Calculated properties

* Ca2RhPdGa [Imm2]: DFT (r2SCAN) formation energy -0.73 eV per atom
* NbWSiC3 [P3m1], +1.6% biaxial strain parallel to (10-10), zero out-of-plane strain: r2SCAN+SOC density of states within about 0.2 eV of the Fermi level 0.413 states/eV per atom, energy relative to the unstrained cell 10.56 meV/atom, mean in-plane stress, positive in tension 8.255 GPa
* Sc3Zn2Cd [P4/mmm]: DFT (r2SCAN) density of states within about 0.2 eV of the Fermi level 0.803 states/eV per atom, Drude plasma energy (mean over directions) 3.927 eV, Drude plasma energy (in the basal plane) 3.953 eV, Drude plasma energy (along c) 3.873 eV, resistivity times mean free path, ρλ (mean over directions) 13.06 10⁻¹⁶ Ω m², resistivity times mean free path, ρλ (in the basal plane) 12.96 10⁻¹⁶ Ω m²
* Mo2IrSi3 [P4/mmm], biaxially strained by +2% in the (110) plane: DFT (r2SCAN) lattice constant a 2.997 Å, lattice constant c 9.195 Å, density 9.426 g/cm³, mean distance to the nearest neighbour 2.565 Å, shortest distance from Ir to its first shell of neighbours 2.599 Å, longest distance from Ir to its first shell of neighbours 2.671 Å
* Sn2SeTe [Pmmn]: DFT (r2SCAN) density 6.088 g/cm³, mean distance to the nearest neighbour 3.043 Å, lattice constant a 4.284 Å, lattice constant b 7.652 Å, lattice constant c 7.388 Å, mean distance from the Sn site to its 6 nearest neighbours 3.124 Å
* V5Pd [Cmmm]: MS-PBEl volume 13.5 Å³ per atom
* ZrTaRu2 [P4/mmm]: WC density of states within about 0.2 eV of the Fermi level 0.857 states/eV per atom, mean Fermi velocity 3.641 10⁵ m/s
* Pt3Au2Cu [P-3m1], -1.5% uniaxial strain along [1-100]: HSEsol theoretical band gap 0.00 eV